Calculated properties

hexagonal La2O3 (P-3m1), Al on La's site next to interstitial O, in its lowest form at each charge | HSE06 (remark: the pair may not be bound; the supercell may bias an open shell's anisotropy; it may have changed its form; not checked against measurements) | thermodynamic transition level ε(+1/0) relative to the valence band maximum under +2% biaxial strain in the (001) plane: 1.046 eV
β-N4Si3 (#176), O_{N}–O_{i} center, global-minimum configuration found for each charge state | HSE06 (remark: its two charges lie on unlike sites or axes; it may have changed its form; not checked against measurements) | thermodynamic transition level ε(-1/-3) relative to the valence band maximum under +2% biaxial strain in the (001) plane: 5.543 eV
4H-SiC (P63mc), B on C's site next to interstitial F, in its lowest form at each charge | HSE06 (remark: a charge isn't stable at this strain; not checked against measurements) | thermodynamic transition level ε(+2/+1) relative to the valence band maximum under +2% biaxial strain in the (001) plane: 0.794 eV
rutile GeO2 (P42/mnm), vacancy of O next to a vacancy of O, in its lowest form at each charge | HSE06 (remark: the supercell may bias an open shell's anisotropy; it may have changed its form; not checked against measurements) | thermodynamic transition level ε(+1/0) relative to the valence band maximum under +2% biaxial strain in the (001) plane: 3.105 eV